Calculated properties

[HSE06] α-alumina, C–F defect pair (C_O–F_O), in its lowest form at each charge (remark: the supercell may bias an open shell's anisotropy; not checked against measurements): change in defect formation energy at -1.5% volumetric strain under hydrostatic deformation, charge state 0 = 186 meV, change in defect formation energy at +1.5% volumetric strain under hydrostatic deformation, charge state 0 = -186 meV, strain-induced shift in formation energy under -2% in-plane biaxial strain on (001), charge state q = 0 = 344 meV, strain-induced shift in formation energy under +2% in-plane biaxial strain on (001), charge state q = 0 = -368 meV, formation enthalpy change of the defect in charge state 0 with uniaxial loading along [100] to -1% strain, preferred orientation = 48 meV, formation enthalpy change of the defect in charge state 0 with uniaxial loading along [100] to +1% strain, preferred orientation = -75 meV
[optB88-vdW//rev-vdW-DF2] CH₃OH* dissociation to CH₃O* and H* on the Ir(111) surface at a Cp precoverage of 1.9 nm⁻², 1.61 nm² cell (remark: not checked against measurements; the layer has a lower arrangement that the search missed): ΔE_rxn (species adsorbed separately) = -0.03 eV
[harmonic transition-state theory on optB88-vdW//rev-vdW-DF2] reaction Cu(dmap)2* → Cu(dmap)* + dmap* on Al-terminated θ-CuAl2(001) precovered with 2.7 C2H5 per nm², 1.83 nm² cell, dmap: 1-dimethylamino-2-propoxide (remark: the same calculation in rev-vdW-DF2 missed its lab check on clean surfaces' barriers; the surface itself rearranges; an adsorbed state may be short-lived; the saddle has no imaginary mode on a rigid slab; may be too fast, as any rise to the separated fragments isn't counted): log10 of the forward rate constant in s⁻¹ at 200 °C = 12.1, log10 of the forward rate constant in s⁻¹ at 300 °C = 12.2, log10 of the forward rate constant in s⁻¹ at 400 °C = 12.2
[r2SCAN on r2SCAN+rVV10 geometries] Ge(100)-(2×1), with one OH and one H on each dimer, and every OH on the same side of the row, C atom (in C5H2F6O2; bonded to O and 2 C, and to O of the surface) of reacted hexafluoroacetylacetone (enol) (turned into C5H3F6O3 (with OH from the slab, on Ge)), coverage 0.78 per nm² (remark: other products may be lower): ground-state partial charge on C from Bader analysis = 1.15 e, Bader charge of C with the core hole (hole charge included) = 0.00 e, Bader electrons gained by the adsorbate upon core-hole creation (overestimates the charge transfer) = 0.70
[harmonic transition-state theory on r2SCAN+rVV10//rev-vdW-DF2] CH₃CH₂OH* → CH₃CH₂O* + H* on Ru(0001) precovered with 1.3 cod nm⁻², 1.59 nm² cell, cod: 1,5-cyclooctadiene (remark: the same calculation in rev-vdW-DF2 missed its lab check on clean surfaces' barriers; any barrier to entering the layer is left out): log10 of the probability of reaction per impinging gas molecule at 300 °C, provided the layer does not block it = -0.7
[HSE06-D3(BJ)//r2SCAN+rVV10 with a CCSD(T) cluster correction] SiO₂(0001) (α-quartz, 9.7 geminal SiOH/nm²), etch step (*O)SiCl3 + HCl(g) → *OH + SiCl4(g) (HCl breaking the last Si-O back bond; once the site has reacted with 1 HCl), 1.44 nm² cell (remark: r2SCAN+rVV10 missed its lab check on barriers; a higher saddle may lie on the way): activation energy from the adsorbed state = 2.51 eV, transition state energy E_TS referenced to the free reactants = 2.17 eV, activation energy of the reverse reaction starting from the adsorbed products = 2.56 eV
[r2SCAN on HSE06 geometries] zircon-type ZrSiO₄, P–H defect pair (P_Si–Hᵢ), charge -1, spin 1/2, about C1 symmetry, nucleus: O with 1 Si at 1.61 Å and 2 Zr at 2.19 to 2.20 Å, 2.2 Å from the atom with the most spin (remark: this charge is never the stable one; the sign means little, as η is near 1): ¹⁷O quadrupolar coupling constant C_Q = -2.63 MHz
[r2SCAN molecular dynamics] bare Si(111), with adatoms and rest atoms (2×2), recoil ejection of Si from the surface, kick along the outward normal to the Si atom, which has 4 Si-Si bonds to the surface and is outermost, 1.54 nm² cell at 0 K, one trajectory after a recoil of 6.834 eV: local magnetic moment in the atomic spheres of the Si at 8.04 fs = 0.00 Bohr magnetons, local magnetic moment in the atomic spheres of the Si at 17.19 fs = 0.09 Bohr magnetons, local magnetic moment in the atomic spheres of the Si at 26.39 fs = 0.13 Bohr magnetons, local magnetic moment in the atomic spheres of the Si at 40.66 fs = 0.47 Bohr magnetons, local magnetic moment in the atomic spheres of the Si at 59.53 fs = 0.52 Bohr magnetons, local magnetic moment in the atomic spheres of the Si at 82.85 fs = 0.55 Bohr magnetons